Calculated properties

alpha-quartz SiO2, nearest-neighbor As(Si)–F(O) pair, charge -1, spin 1/2, about C1 symmetry, nucleus: O with 1 Si at 1.58 Å and 1 As at 1.90 Å, part of the defect, 1.9 Å from the atom with the most spin; r2SCAN on HSE06 geometries (remark: this charge is never the stable one; in a test radical the isotropic part was over 25% off the all-electron value); ¹⁷O isotropic hyperfine coupling constant: -32.4 MHz; oxygen-17 anisotropic hyperfine constant b, defined by A∥ = a + 2b: -12.7 MHz
monoclinic HfO2, Ti(i) center, charge +1, spin 1/2, about Ci symmetry, nucleus: O with 4 Hf at 2.15 to 2.29 Å, 3.13 Å from the atom with the most spin, mean of 2 alike; r2SCAN on HSE06 geometries (remark: in a test radical the isotropic part was over 25% off the all-electron value); ¹⁷O isotropic hyperfine coupling constant: -13.0 MHz; oxygen-17 anisotropic hyperfine constant b, defined by A∥ = a + 2b: -3.54 MHz
corundum (Al2O3), nearest-neighbor V(O)–V(O) pair, charge -1, spin 1/2, about Ci symmetry, nucleus: O with 4 Al at 1.84 to 1.99 Å, 3.97 Å from the atom with the most spin, mean of 2 alike; PBEsol on HSE06 geometries; ¹⁷O isotropic hyperfine coupling constant: -46.2 MHz; oxygen-17 anisotropic hyperfine constant b, defined by A∥ = a + 2b: -2.64 MHz; ¹⁷O nuclear quadrupole coupling e²Qq/h: 2.36 MHz; integrated spin magnetization in the atom's Voronoi volume: 0.023 electrons